Calculations on the reaction Ru(CH3)Cp(CO)* → Ru(CH3)(Cp)* + CO* on Ru(0001) with harmonic transition-state theory on rev-vdW-DF2 (remark: this method missed its lab check on barriers) yield a lg(k<sub>fwd</sub>/s⁻¹) at 200 °C of 11.1, a lg(k<sub>fwd</sub>/s⁻¹) at 300 °C of 11.5, a lg(k<sub>fwd</sub>/s⁻¹) at 400 °C of 11.8 and a log10 of the reverse rate coefficient in s⁻¹ per surface site at 300 °C, for unit coverages of the reacting species of 6.4.

With harmonic transition-state theory on RPBE//rev-vdW-DF2, we obtain for the reaction N2H4* + I* → NH2NH* + HI* on Mo(111) a log10(k<sub>f</sub>/s⁻¹) at 200 °C, per site at unit coverages of -7.6, a log10(k<sub>f</sub>/s⁻¹) at 300 °C, per site at unit coverages of -3.7, a log10(k<sub>f</sub>/s⁻¹) at 400 °C, per site at unit coverages of -0.9 and a log10 of the reverse rate coefficient in s⁻¹ per surface site at 300 °C, for unit coverages of the reacting species of 7.0.